At the r2SCAN meta-GGA level, a pair made of substitutional silicon on the yttrium site and an oxygen interstitial in cubic yttria (charge +1, C1 symmetry, local vibrational mode: the highest of 5, mainly a stretch of O-O) shows a fraction of the mode's kinetic energy localized on the defect's O atom of 0.49, a normalised kinetic energy distribution (KED) weight in the mode for a neighbouring O atom 1.47 Å away from the defect's O of 0.37, a fraction of the mode's kinetic energy localized on the defect's Si atom of 0.08, a fractional contribution to the kinetic energy of the mode from one oxygen atom located 1.65 Å from the defect silicon of 0.04 and an angle of the mode eigenvector to a ⟨110⟩ axis at the defect's oxygen atom of 17 °.
According to r2SCAN meta-GGA, As on N's site next to B on Ga's site in wurtzite GaN in P63mc (charge 0, Cs symmetry, local vibrational mode: the highest of 5) has a fraction of the mode's kinetic energy localized on the defect's B atom of 0.67, a fraction of the mode's kinetic energy on an N atom 1.63 Å from the defect's B (larger fraction of 2 such atoms) of 0.09, a proportion of the vibrational mode's kinetic energy carried by an N neighbour 1.63 Å away from the B of the defect (lesser share of 2 such neighbours) of 0.09, a fractional contribution to the kinetic energy of the mode from one nitrogen atom located 1.65 Å from the defect boron of 0.07 and a polar angle θ of the displacement relative to c (defect B) of 72 °.